Simulation summary

With r2SCAN meta-GGA, we obtain for a neutral missing oxygen atom in hexagonal perovskite Nb₄Ba₅O₁₅ (site 6i at 0.16 0.84 0.39, O-rich) an energy of formation of 5.7 eV.
Calculations on a neutral missing selenium atom in cubic FeSe₂ (Se-rich) with r2SCAN meta-GGA yield an energy of formation of 2.8 eV.
With r2SCAN meta-GGA, we obtain for a neutral missing tantalum atom in Ni₂Ta₃Si (Fd3̄m) (Ta-rich) an energy of formation of 2.6 eV.
Calculations on a neutral missing antimony atom in Sb₂S₃ (C2/m) (site 4i at 0.01 0 0.29, Sb-rich) with r2SCAN+rVV10 (remark: ends as S on Sb's site beside a vacancy of S) yield an energy of formation of 2.0 eV.
With r2SCAN meta-GGA, we obtain for a neutral missing magnesium atom in IrMg₃ (P6₃/mmc) (site 4f at 1/3 2/3 0.58, Mg-rich) an energy of formation of 1.1 eV.
Calculations on a neutral Sr vacancy in SrCa5Cd3 (P63/mcm) (Sr-rich) with r2SCAN meta-GGA (remark: Another defect let the crystal relax to a form that is 10 meV per atom lower, so the crystal may be unstable, though in a metal so small a gain may come from the sampling of k-points) yield an energy of formation of 0.2 eV.
With r2SCAN meta-GGA, we obtain for a neutral missing ruthenium atom in RuSb (Pnma) (Ru-rich) an energy of formation of -0.2 eV.
Calculations on a neutral missing tantalum atom in alumotantite (TaAlO₄) (Ta-rich) with r2SCAN meta-GGA yield an energy of formation of 16.8 eV.
Calculations on a neutral Al vacancy in Sc2RuAl3 (P63/mmc) (Al-rich) with r2SCAN meta-GGA yield an energy of formation of 2.7 eV.
Calculations on a neutral missing arsenic atom in anti-Ruddlesden–Popper Ba₄As₂O (As-rich) with r2SCAN+rVV10 yield an energy of formation of 3.6 eV.
With r2SCAN meta-GGA, we obtain for a neutral missing scandium atom in ScGe (Cmcm) (Sc-rich) an energy of formation of 3.0 eV.
With r2SCAN meta-GGA, we obtain for a neutral missing aluminum atom in AlGa₂Ag₃Se₆ (I4̄) (Al-rich) an energy of formation of 4.7 eV.